[r²SCAN] oxygen vacancy defect in a monoclinic-phase HfO2(010) capacitor with top and bottom TiN(001) electrodes and 7.5 more oxygen atoms per nm², distance to the outermost electrode plane 9.7 Å, interface 2, in HfO2 (monoclinic), coordination 4 Hf, sheet density 9.4×10¹³ cm⁻² (remark: one site in one model; not checked against measurements): defect formation energy, EF set by the metal electrode, μ from the total energy of the O2 molecule = 6.52 eV, scavenging energy of this site's O into the electrode onto an inner N site, the displaced N moving towards or into the interface (negative if favorable) = 5.82 eV, oxygen scavenging energy of this site, with the O filling an existing N vacancy of the electrode (negative = favorable) = 1.33 eV, relocation energy of oxygen from this site to the nearest interface (negative if favorable) = 4.21 eV